| compound | symmetry | theory | frequency of the lowest Γ-point optical mode (negative values denote imaginary frequencies) [cm⁻¹] |
|---|---|---|---|
| Mn<sub>2</sub>Fe<sub>2</sub>PdNi | P2/m | MACE-MPA-0 (machine-learned potential) | 81.26 |